DFT results

* GaVS2Se2 (P-6m2): GGA-PBE magnetic moment 0.22 μ_B/atom
* CdHgSTe (P3m1), (0001)-plane biaxial strain: +1.6%, cell clamped out of plane: revPBE strain-induced change in total energy 3.826 meV/atom, mean in-plane normal stress in the tension-positive convention 1.154 GPa